crystal	symmetry	case	theory	result
hexagonal pentatitanium trisilicide (Ti₅Si₃)	P6₃/mcm	gold interstitial migration	DFT-r2SCAN	Au magnetic moment at the saddle point 0.0 Bohr magnetons; defect relaxation volume in the saddle-point configuration 21.5 Å3; shortest Au–Ti separation in the transition-state geometry 2.42 Å; shortest Au–Si separation in the transition-state geometry 2.79 Å
tetragonal dititanium nitride (Ti₂N)	P4₂/mnm	gold atom occupying a titanium lattice site	DFT-r2SCAN	μ(Au) 0.0 Bohr magnetons; V_rel 5.4 Å3; shortest Au-N interatomic distance 2.23 Å; shortest Au-Ti interatomic distance 2.67 Å